The (001) surface plane of Pb2TlSe6 [I4/mcm] was studied in r2SCAN+rVV10, where its surface energy equals 0.32 J/m2.

The (100) surface of LiLa2Rh2 [P4/mbm] (another cut) was studied in DFT (r2SCAN), where its surface energy equals 0.68 J/m2.